{"formula": "YCo4Si", "sg": "P-6m2", "xc": "DFT-r2SCAN", "yttrium 4d occupation number per atom": 2.3, "centre of gravity of the occupied Y 4d states with respect to the Fermi energy [eV]": -2.86, "cobalt 3d occupation number per atom": 7.8, "centre of gravity of the occupied Co 3d states with respect to the Fermi energy [eV]": -2.68, "silicon 3p occupation number per atom": 3.2, "centre of gravity of the occupied Si 3p states with respect to the Fermi energy [eV]": -4.10}
{"formula": "LaPd3Ge2", "sg": "P6_3/mmc", "xc": "DFT-r2SCAN", "germanium 4s occupation number per atom": 1.4, "centre of gravity of the occupied Ge 4s states with respect to the Fermi energy [eV]": -8.88, "germanium 4p occupation number per atom": 2.8, "centre of gravity of the occupied Ge 4p states with respect to the Fermi energy [eV]": -3.20}
{"formula": "GaAl(PO4)2", "sg": "C2", "xc": "DFT-r2SCAN", "gallium 4s occupation number per atom": 0.5, "centroid of the occupied Ga 4s PDOS (E_VBM = 0) [eV]": -7.17, "gallium 4p occupation number per atom": 0.8, "centroid of the occupied Ga 4p PDOS (E_VBM = 0) [eV]": -4.37, "aluminum 3p occupation number per atom": 0.7, "centroid of the occupied Al 3p PDOS (E_VBM = 0) [eV]": -4.35}
{"formula": "Sc4NiIn12", "sg": "Im-3m", "xc": "DFT-r2SCAN", "scandium 3d occupation number per atom": 1.9, "centre of gravity of the occupied Sc 3d states with respect to the Fermi energy [eV]": -1.80, "nickel 3d occupation number per atom": 9.0, "centre of gravity of the occupied Ni 3d states with respect to the Fermi energy [eV]": -2.36, "indium 5s occupation number per atom": 1.1, "centre of gravity of the occupied In 5s states with respect to the Fermi energy [eV]": -5.90}
{"formula": "Li3AmBr6", "sg": "C2", "xc": "r2SCAN+rVV10", "americium 6d occupation number per atom": 1.9, "americium 5f occupation number per atom": 6.3, "centroid of the occupied Am 5f PDOS (E_VBM = 0) [eV]": -0.78, "bromine 4p occupation number per atom": 5.5, "centroid of the occupied Br 4p PDOS (E_VBM = 0) [eV]": -2.21}
{"formula": "BaAg2InTe4", "sg": "I-42m", "xc": "r2SCAN+rVV10", "silver 4d occupation number per atom": 9.8, "centre of gravity of the occupied Ag 4d states with respect to the Fermi energy [eV]": -4.23, "barium 5p occupation number per atom": 6.0, "centre of gravity of the occupied Ba 5p states with respect to the Fermi energy [eV]": -13.22, "indium 5s occupation number per atom": 1.1, "centre of gravity of the occupied In 5s states with respect to the Fermi energy [eV]": -6.10}
{"formula": "Sc2At3", "sg": "C2/m", "xc": "r2SCAN+rVV10", "scandium 3d occupation number per atom": 1.8, "centroid of the occupied Sc 3d PDOS (E_VBM = 0) [eV]": -1.58, "astatine 6p occupation number per atom": 5.3, "centroid of the occupied At 6p PDOS (E_VBM = 0) [eV]": -3.48}
{"formula": "NbIn", "sg": "P2_1/m", "xc": "DFT-r2SCAN", "niobium 4d occupation number per atom": 4.3, "centre of gravity of the occupied Nb 4d states with respect to the Fermi energy [eV]": -1.79, "indium 5s occupation number per atom": 1.0, "centre of gravity of the occupied In 5s states with respect to the Fermi energy [eV]": -6.61, "indium 5p occupation number per atom": 2.1, "centre of gravity of the occupied In 5p states with respect to the Fermi energy [eV]": -3.46}
{"formula": "Ca2Ni4Ga3Ge", "sg": "P-4m2", "xc": "DFT-r2SCAN", "nickel 3d occupation number per atom": 8.9, "centre of gravity of the occupied Ni 3d states with respect to the Fermi energy [eV]": -1.97, "gallium 4s occupation number per atom": 1.4, "centre of gravity of the occupied Ga 4s states with respect to the Fermi energy [eV]": -6.68, "gallium 4p occupation number per atom": 2.6, "centre of gravity of the occupied Ga 4p states with respect to the Fermi energy [eV]": -2.83}
{"formula": "NaYSn2Cl8", "sg": "P2/m", "xc": "r2SCAN+rVV10", "yttrium 4d occupation number per atom": 1.6, "tin 5s occupation number per atom": 2.0, "centroid of the occupied Sn 5s PDOS (E_VBM = 0) [eV]": -4.48, "tin 5p occupation number per atom": 1.3, "chlorine 3p occupation number per atom": 5.5, "centroid of the occupied Cl 3p PDOS (E_VBM = 0) [eV]": -2.61}
{"formula": "FeNi3", "sg": "P-6m2", "xc": "DFT-r2SCAN", "iron 3d occupation number per atom": 6.7, "centre of gravity of the occupied Fe 3d states with respect to the Fermi energy [eV]": -2.89, "nickel 3d occupation number per atom": 8.8, "centre of gravity of the occupied Ni 3d states with respect to the Fermi energy [eV]": -2.36}
{"formula": "NaSr3CoO6", "sg": "R-3c", "xc": "r2SCAN+U", "cobalt 3d occupation number per atom": 6.7, "centroid of the occupied Co 3d PDOS (E_VBM = 0) [eV]": -4.56, "oxygen 2p occupation number per atom": 5.1, "centroid of the occupied O 2p PDOS (E_VBM = 0) [eV]": -1.61}